Compound; Space group; Method; Closest Ni–F contact distance [angstrom]; Closest Zn–F contact distance [angstrom]; Closest Mn–F contact distance [angstrom]
MnNiZnF₆; P-31c; r2SCAN+U; 2.01; 2.03; 2.14